Task: estimate the DFT (r2SCAN) result for hexagonal LuCuIn in #189 (element: H).
Answer: mean binding energy of the H that fills it 0.62 eV

Task: estimate the DFT (PBE) result for MgNi4In in F-43m (element: H).
Answer: mean binding energy of the H that fills it 0.09 eV